Calculated properties

1. *HCOOH → *COOH + *H on CH2CHCHCH2*-precovered Mo(110), 1.8 CH2CHCHCH2* nm⁻², A = 1.12 nm²: harmonic transition-state theory on optB88-vdW//rev-vdW-DF2 (remark: the same calculation in rev-vdW-DF2 missed its lab check on clean surfaces' barriers; the layer has a lower arrangement that the search missed; the barrier may be too high, as the path starts above the reactants' lowest state; any barrier to entering the layer is left out) log10(sr) at 300 °C, with sr the reactive sticking coefficient without blocking by the layer 0.0
2. the reaction N2H4* → 2 NH2* on Ru(10-15) precovered with 0.6 cymene per nm², 1.69 nm² cell, cymene: p-cymene: harmonic transition-state theory on optB88-vdW//rev-vdW-DF2 (remark: the same calculation in rev-vdW-DF2 missed its lab check on clean surfaces' barriers; the search may have missed a lower arrangement of the layer; any barrier to entering the layer is left out) log10(sr) at 300 °C, with sr the reactive sticking coefficient without blocking by the layer 0.0